Calculated properties

compound; case; method; remark; result
adsorbate-free Al(111); "surface Al atom (bonded to 7 Al, and to Si of the adsorbate; 0.3 Å above the adsorbate-free surface's top heavy atom) beside the adsorbed product of the step SiHMe3 → SiMe3* + H*, surface coverage 0.91 nm⁻²"; PBEsol ΔSCF on r2SCAN+rVV10 geometries; "its lab check passed, but had no case like this; the product may have lower forms"; "Al 2p3/2 core-level binding energy (CLBE, Fermi-level reference, aligned to one measured peak) 72.63 eV; Al 2p3/2 core-level shift with respect to the substrate line -0.01 eV"
surface-hydroxylated (0001) α-Al2O3 (areal density of bridging OH = 15.3 nm⁻²); "surface Al atom (bonded to 6 O, and to Al of the adsorbate; 3.1 Å below the adsorbate-free surface's top heavy atom) beside the adsorbed product of the step O-H* + (O)2AlEt* → (O)3Al* + C2H6 (earlier: AlEt3 monomer binds at O-H and loses Et as C2H6, then the grafted group loses Et as C2H6 to another O-H), surface coverage 0.73 nm⁻²"; r2SCAN ΔSCF on r2SCAN+rVV10 geometries; "its lab check passed, but had no case like this; its calibration, in a metal, may not carry over; the product may have lower forms"; Al 2p3/2 BE (vs. E_vac of the adsorbate-free surface, one-point calibration to experiment) 77.64 eV